[DFT (PBEsol)] InAl2Sb3 in Imm2, +0.75% shear strain between [010] and [100]: effective mass of electrons = 0.05 m₀
[LAK] trigonal ZrSn3S5Te3 in P3m1, under an applied pressure of 1.5 GPa: density of electronic states g(E) within roughly 0.4 eV on either side of the Fermi level = 0.198 states/eV per atom
[HSE06 hybrid DFT] monoclinic SnPd2SeS2 in C2/m (remark: doubtful: it relaxed to a cell whose proportions differ from the given one's by over 8%): mean atomic volume = 22 Å3/atom
[r2SCAN meta-GGA] monoclinic HfNbCoSi2 in C2/m, (010) biaxial strain, ε = -3%: lattice parameter a = 9.334 angstrom, b lattice parameter = 3.930 angstrom, lattice parameter c = 8.914 angstrom, mass density = 9.010 g/cm³, average nearest-neighbour interatomic distance = 2.383 angstrom, shortest Si–X distance (X in the first shell) = 2.229 angstrom